[r²SCAN] rutile SnO2 in P42/mnm, N on O's site next to interstitial H, charge 0 (remark: such values missed their lab check, which had only other elements): initial-state EB(defective) − EB(pristine) for Sn 3d, averaged over 3 atoms 2.2 Å from the defect center = -0.08 eV, Sn 3d binding energy shift relative to defect-free bulk in the initial-state approximation (single atom 3.1 Å from the defect centre) = 0.05 eV